DFT results

| crystal | symmetry | case | theory | calculated E_gap [eV] | expt. |
|---|---|---|---|---|---|
| Si | I-43m | at 2 GPa | PBE0@PBE | 2.49 | Si (Fd-3m) at ambient pressure: band gap 1.11 eV (300 K) |
| CuPt-ordered GaAlAs2 | R3m | - | GW (G₀W₀@PBEsol) | 1.44 | - |
| platinum bismuth selenide Pt₃Bi₂Se₂ | I2₁3 | - | RPBE | 0.00 | - |
| Mg2Br3I | P3m1 | at 3 GPa | HSE06@PBE | 4.09 | - |
| Li₅PH₂ | P4/mmm | - | HSE06@PBE | 1.28 | - |
| zinc-blende CdS | F-43m | -1.5% biaxial strain in the (111) plane | HSE06@PBE | 1.89 | unstrained CdS (sphalerite, F-43m): band gap 2.42 eV (298 K) |
| hafnium tantalum niobium nitride HfTa₂Nb₂N₅ | I4mm | +1.5% biaxial strain in the (001) plane, other dimensions held | PBE | 0.00 | - |
| Ag6GaSn | Pmm2 | - | WC | 0.00 | - |